{"formula": "Tl2ZnCrF7", "sg": "#46", "xc": "r²SCAN", "theoretical lowest unoccupied minus highest occupied band energy on the Brillouin-zone sampling grid (can exceed the band gap, 0 if smaller than 0.1 eV) [eV]": 2.47}